Task: estimate the r2SCAN+rVV10 result for the reaction Ta(NtBu)(NMe2)3 → Ta(NtBu)(NMe2)2* + NMe2* (Ta(NtBu)(NMe2)3 = (tert-butylimido)tris(dimethylamido)tantalum) at a full inhibitor layer of butanethiol (bound by BuSH → C4H9S* + ½ H2; 5.7 per nm²) on clean (0001) facet of Ru (simulation cell cross-section 1.57 nm²) (remark: not checked against measurements; a surface atom is drawn up, over an unknown barrier; from a constrained structure, not a true saddle).
Answer: transition-state level, with the zero of energy at the separated reactants 6.50 eV, activation barrier relative to the adsorbed state 7.26 eV and inhibitor-induced shift in transition-state energy (inhibited minus uninhibited surface, each at its best site) 10.15 eV

Task: estimate the optB88-vdW//r2SCAN+rVV10 result for AlCl3 adsorbed on a full inhibitor layer of butanethiol (bound by BuSH → C4H9S* + ½ H2; 5.9 per nm²) on clean (110) facet of Mo (simulation cell cross-section 1.54 nm²) (remark: not checked against measurements).
Answer: molecular ΔE_ads (negative for binding) -0.55 eV

Task: estimate the transition-state theory on HSE06-D3(BJ)//r2SCAN+rVV10 result for the reaction O-[C3H9Si]* + Si(NCO)4 → O-Si(NCO)3* + [C3H9Si]NCO at a full inhibitor layer of (dimethylamino)trimethylsilane (bound by SiMe3(NMe2) + H* → SiC3H9* + C2H7N; 0.7 per nm²) on model SiOCH: methylated a-SiO2, 2.8 Si-CH3 nm⁻², 1.4 OH nm⁻² (in-plane cell area 1.45 nm², pressure of the gas 10 Pa) (remark: not checked against measurements; one patch of a glass that a learned potential made; the slab may have a lower form; with estimated vibrations).
Answer: log10 of the rate constant from the adsorbed state in s⁻¹ at 250 °C -12.8

Q: What does r2SCAN+rVV10 give for bis(ethylcyclopentadienyl)ruthenium adsorbed on a full inhibitor layer of (dimethylamino)trimethylsilane (bound by SiMe3(NMe2) + H* → SiC3H9* + C2H7N; 3.1 per nm²), less one molecule per cell, on surface-hydroxylated (-111)-oriented monoclinic HfO2 carrying 2.3 terminally bound and 2.3 bridged OH per nm² (simulation cell cross-section 1.31 nm²) (remark: the reference layer relaxed to a lower form)?
A: The minimum Ru(molecule)–H(surface) distance is 2.83 angstrom, the Ru height of the precursor above the pristine layer's top heavy atom is 0.1 angstrom and the Bader charge of the adsorbate is 0.02 e.

Task: estimate the RPBE//r2SCAN+rVV10 result for the reaction C8H17S* + H2 → OctSH + H* at a full inhibitor layer of 1-octanethiol (bound by OctSH → C8H17S* + ½ H2; 6.1 per nm²) on bare Cu(111) (1.48 nm² cell) (remark: r2SCAN+rVV10 missed its lab check on layers' densities and losses; a higher saddle may lie on the way).
Answer: transition-state level, with the zero of energy at the separated reactants 1.45 eV and largest Ea from a path minimum 0.63 eV

Task: estimate the r2SCAN+rVV10 result for the reaction Ru(EtCp)2 → C14H17Ru* + H* (by C-H scission; Ru(EtCp)2 = bis(ethylcyclopentadienyl)ruthenium) at a full inhibitor layer of acetic acid (bound by AcOH + OH* → C2H3O2* + H2O; 4.1 per nm²) on a-MoO3 with 4.1 OH/nm² (Mo native oxide model) (simulation cell cross-section 1.46 nm²) (remark: one patch of a glass that a learned potential made; other bonds change too; the reference layer relaxed to a lower form).
Answer: TS bond length of the reacting H–O pair 1.39 angstrom, TS bond length of the reacting C–O pair 1.31 angstrom and TS bond length of the reacting C–H pair 2.26 angstrom

Task: estimate the transition-state theory on rev-vdW-DF2//r2SCAN+rVV10 result for the reaction Si-H* + Ru(EtCp)2 → Si-Ru(EtCp)* + EtCpH (Ru(EtCp)2 = bis(ethylcyclopentadienyl)ruthenium) on β-Si3N4(0001) with 6.0 Si-H and 6.0 NH per nm² (1.50 nm² cell, gas at 10 Pa) (remark: this method missed its lab check on sticking probabilities).
Answer: common logarithm of the net per-site reaction rate in s⁻¹ at 150 °C, competition from other reactions ignored -23.8, common logarithm of the net per-site reaction rate in s⁻¹ at 250 °C, competition from other reactions ignored -19.5, common logarithm of the net per-site reaction rate in s⁻¹ at 350 °C, competition from other reactions ignored -16.5 and common logarithm of the net per-site reaction rate in s⁻¹ at 450 °C, competition from other reactions ignored -14.3

Q: What does r2SCAN+rVV10 give for MoO2Cl2 adsorbed on a full inhibitor layer of octylphosphonic acid (bound by OctPO3H2 → OctPO3H2*; 4.5 per nm²) on amorphous Al2O3 with 7.2 OH per nm² (1.11 nm² cell) (remark: not checked against measurements; one patch of a glass that a learned potential made; the reference layer relaxed to a lower form; the slab has a lower form)?
A: The molecular ΔE_ads (negative for binding) is -0.44 eV.

Q: What does transition-state theory on optB88-vdW//r2SCAN+rVV10 give for the reaction [C4H9S]* + MoCl5 → Cl* + [C4H9S]MoCl4 at a full inhibitor layer of butanethiol (bound by BuSH + OH* → C4H9S* + H2O; 3.1 per nm²), less one molecule per cell, on amorphous Ta2O5 surface with an OH density of 4.7 nm⁻² (in-plane cell area 1.27 nm², pressure of the gas 10 Pa) (remark: not checked against measurements; one patch of a glass that a learned potential made; the slab has a lower form; with estimated vibrations)?
A: The Ea(from adsorbed state, 400 °C) in the Arrhenius rate law is 0.07 eV, the log10 of the rate constant from the adsorbed state in s⁻¹ at 400 °C is 12.7, the log10(k_rev/s⁻¹) at 400 °C is 12.2 and the lg(k_des/s⁻¹) for gaseous product desorption, T = 400 °C is 11.4.

Task: estimate the optB88-vdW//r2SCAN+rVV10 result for H2 adsorbed on a full inhibitor layer of diethyl sulfide (bound by Et2S → C2H5S* + C2H5*; 2.2 per nm²) on clean TiN(100) surface (simulation cell cross-section 1.78 nm²) (remark: r2SCAN+rVV10 missed its lab check on layers' densities and losses).
Answer: molecular ΔE_ads (negative for binding) -0.09 eV

Q: What does HSE06-D3(BJ)//r2SCAN+rVV10 give for the reaction O-H* + MoO2Cl2 → O-MoO2Cl* + HCl at a full inhibitor layer of 3-hexyne (bound by hexyne + H* → C6H11*; 2.7 per nm²), less one molecule per cell, on amorphous WO3 with 4.1 OH/nm² (model of the native oxide on W) (simulation cell cross-section 1.46 nm²) (remark: not checked against measurements; one patch of a glass that a learned potential made; the top may be a constrained point on the way into the layer)?
A: The transition-state level, with the zero of energy at the separated reactants is -0.26 eV, the activation barrier relative to the adsorbed state is 0.50 eV and the inhibitor-induced shift in transition-state energy (inhibited minus uninhibited surface, each at its best site) is 0.06 eV.

Task: estimate the transition-state theory on r2SCAN+rVV10 result for the reaction Mo(CO)6 → Mo(CO)5* + CO* at a full inhibitor layer of aniline (bound by aniline → C6H6N* + ½ H2; 2.7 per nm²) on clean (110) facet of W (in-plane cell area 1.48 nm², pressure of the gas 10 Pa) (remark: not checked against measurements; from a constrained structure, not a true saddle; the top may be a constrained point on the way into the layer; with estimated vibrations).
Answer: Ea(from adsorbed state, 250 °C) in the Arrhenius rate law 0.41 eV, log10 A (s⁻¹), reaction from the adsorbed state, 250 °C 10.0, log10 of the rate constant from the adsorbed state in s⁻¹ at 250 °C 6.0, log10(k_rev/s⁻¹) at 250 °C -5.6 and log10 of the probability of reaction per gas-surface collision at 250 °C -5.5